Calculated properties

According to r2SCAN with HSE06 band edges, Sb on Sn's site in SrSn(PO4)2 (C2/c) (in the growth that favours it most) has a formation energy with Fermi level at valence band top (charge 0) of 1.16 eV. At the r²SCAN level, IrPd5Zn6 (Cmmm) shows a field gradient Vzz (Ir) of -3.41 ×10²¹ V/m², a field gradient's asymmetry (Ir) of 0.29, a quadrupole coupling size (Ir) of 67.3 MHz and a highest NQR line (Ir) of 34.1 MHz. At the r2SCAN with HSE06 band edges level, Eu on Sc's site in ScWN3 (R3c) (in equilibrium with the phases into which the crystal would decompose) shows a formation energy with Fermi level at valence band top (charge 0) of 0.70 eV. According to r2SCAN+U+rVV10, Co2MnO6 (C2/m) has an other spins edge below the valence band top of 0.09 eV and an other spins edge above the conduction band bottom of 0.13 eV.